First-principles data

Compound, Symmetry, System, Functional, Remark, Formation energy [eV]
rhombohedral Ca3La5Se8, #166, "neutral Ca-on-Se antisite defect (next to 3 Ca and 3 La), 32-atom cell, from the pure elements", vdW-DF-cx, doubtful: it includes the strain energy of another functional's geometry, 6.82